First-principles data

## fcc gold, +1.6% axial strain along [001] at fixed cross-section
GGA-PBEsol results
density of states within about 0.2 eV of the Fermi level: 0.288 states/eV per atom
mean Fermi velocity: 13.29 10⁵ m/s
energy relative to the unstrained cell: 2.441 meV/atom
uniaxial stress, positive in tension: 2.875 GPa

## FePt2 intermetallic in I4/mmm
GGA-PBE results
density of states within about 0.2 eV of the Fermi level: 0.707 states/eV per atom
mean Fermi velocity: 5.207 10⁵ m/s
spin polarisation near the Fermi level: -31.23 %
largest spin moment on one atom: 3.008 μB

## BeAu2 in I4/mmm
LAK results
remark: doubtful: it relaxed to a cell whose proportions differ from the given one's by over 8%
density of states within about 0.2 eV of the Fermi level: 0.223 states/eV per atom
mean Fermi velocity: 11.09 10⁵ m/s

## SnNbS2Se2 in P3m1, at 4 GPa
r²SCAN+rVV10 results
density of states within about 0.2 eV of the Fermi level: 0.476 states/eV per atom

## TiMo intermetallic in Cmmm, under +2.25% shear between [100] and [010]
GGA-PBEsol results
density of states within about 0.2 eV of the Fermi level: 1.144 states/eV per atom
mean Fermi velocity: 4.624 10⁵ m/s
energy relative to the unstrained cell: 1.212 meV/atom
shear stress: 1.146 GPa

## VW4 in Fmmm
GGA-PBE results
density of states within about 0.2 eV of the Fermi level: 0.463 states/eV per atom

## CdHgTe2 (cadmium mercury telluride) in P4/mmm
GGA-PBEsol results
density of states within about 0.2 eV of the Fermi level: 0.468 states/eV per atom
mean Fermi velocity: 7.051 10⁵ m/s

## TiSi in Cmmm, +2% biaxial strain in the (100) plane
r²SCAN results
density of states within about 0.2 eV of the Fermi level: 0.548 states/eV per atom
mean in-plane stress, positive in tension: 3.853 GPa